First-principles data

CsCl-type BeCu
functional: r2SCAN, from the optical spectrum
plasma energy of the free electrons: 9.73 eV

Al$_4$Pt$_4$Mg in I4/mmm, wavelength: 633, thickness: 10
functional: PBE, from the optical spectrum
plasma energy of the free electrons: 5.97 eV

Sn$_3$AuSb$_6$ in R$\bar{3}$m, wavelength: 633, thickness: 10
functional: PBEsol, from the optical spectrum
plasma energy of the free electrons: 7.11 eV

Co$_4$NbYB$_4$ in P4/mmm
functional: r2SCAN, from the optical spectrum
plasma energy of the free electrons: 3.84 eV

In$_4$NiLu in Cmcm
functional: r2SCAN, from the optical spectrum
plasma energy of the free electrons: 4.36 eV

PtSr$_2$ in R$\bar{3}$m
functional: r2SCAN, from the optical spectrum
plasma energy of the free electrons: 2.82 eV

Hg$_3$I in Cmmm
functional: r2SCAN+rVV10, from the optical spectrum
plasma energy of the free electrons: 3.22 eV

Bi$_2$Li in I4/mmm
functional: r2SCAN, from the optical spectrum
plasma energy of the free electrons: 8.13 eV

Ni2GaAl2Si in P-4m2
functional: r2SCAN, from the optical spectrum
plasma energy of the free electrons: 7.10 eV

RhLaNaH$_6$ in Pmmm, wavelength: 633, thickness: 10
functional: r2SCAN+rVV10, from the optical spectrum
plasma energy of the free electrons: 3.28 eV

cubic perovskite BaMoO3 in Pm-3m
functional: r2SCAN, from the optical spectrum
plasma energy of the free electrons: 3.16 eV

MgHgIn in P4mm, wavelength: 250, thickness: 10
functional: PBEsol, from the optical spectrum
plasma energy of the free electrons: 7.81 eV

HgMo6S8 in R-3
functional: r2SCAN, from the optical spectrum
plasma energy of the free electrons: 1.73 eV

BiBa$_2$Li$_3$Te$_3$ in Pmm2
functional: r2SCAN+rVV10, from the optical spectrum
plasma energy of the free electrons: 3.86 eV

Zn$_2$F$_5$ in Cmmm
functional: r2SCAN+rVV10, from the optical spectrum
plasma energy of the free electrons: 2.35 eV

Ga$_2$Cu$_2$Ca in I4/mmm, wavelength: 633, thickness: 10
functional: PBEsol, from the optical spectrum
plasma energy of the free electrons: 6.72 eV

HfLuN$_2$ in I4$_1$/amd
functional: r2SCAN, from the optical spectrum
plasma energy of the free electrons: 6.67 eV

RbK2Hg3 in Cmcm
functional: r2SCAN+rVV10, from the optical spectrum
plasma energy of the free electrons: 3.61 eV

CdTa$_2$Mg$_6$C in P$\bar{3}$m1, wavelength: 532, thickness: 10
functional: PBEsol, from the optical spectrum
plasma energy of the free electrons: 4.46 eV

Ba2CaHg2 in P4/mbm
functional: r2SCAN+rVV10, from the optical spectrum
plasma energy of the free electrons: 2.69 eV

Zr$_2$Se in Pnnm
functional: r2SCAN, from the optical spectrum
plasma energy of the free electrons: 2.17 eV

Zn$_2$Lu in Imma
functional: r2SCAN+rVV10, from the optical spectrum
plasma energy of the free electrons: 4.82 eV

Al$_5$Cu$_8$Re$_2$ in I4/mmm, wavelength: 633, thickness: 10
functional: r2SCAN+rVV10, from the optical spectrum
plasma energy of the free electrons: 5.49 eV

Rb10Cu7Hg5Te20 in P-4m2, wavelength: 555, thickness: 200
functional: r2SCAN, from the optical spectrum
plasma energy of the free electrons: 3.92 eV

PtBa$_2$K$_2$ in R$\bar{3}$m, wavelength: 633, thickness: 10
functional: r2SCAN, from the optical spectrum
plasma energy of the free electrons: 3.05 eV

TcKO$_3$ in Pm$\bar{3}$m
functional: r2SCAN, from the optical spectrum
plasma energy of the free electrons: 4.11 eV

ReHf in Pm$\bar{3}$m
functional: r2SCAN, from the optical spectrum
plasma energy of the free electrons: 7.61 eV

Al$_2$PtPd in Fm$\bar{3}$m
functional: r2SCAN, from the optical spectrum
plasma energy of the free electrons: 8.08 eV

ThTe4 in P4/nmm
functional: r2SCAN, from the optical spectrum
plasma energy of the free electrons: 5.71 eV

YTe$_2$ in P4/nmm
functional: r2SCAN, from the optical spectrum
plasma energy of the free electrons: 5.03 eV

GaAcO in Cmcm
functional: r2SCAN+rVV10, from the optical spectrum
plasma energy of the free electrons: 3.88 eV

MgHf3N4 in Pm-3m
functional: r2SCAN, from the optical spectrum
plasma energy of the free electrons: 6.70 eV